1. ordered GaSb0.25P0.75 (No. 186): vdW-DF2 ΔH_mix relative to GaP (P63mc) and GaSb (P63mc) 45.30 meV atom⁻¹